Computed values

CrF2 (chromium difluoride) (space group P21/c) was studied in r²SCAN0, where its calculated minimum vertical gap between the valence and conduction bands equals 5.08 eV.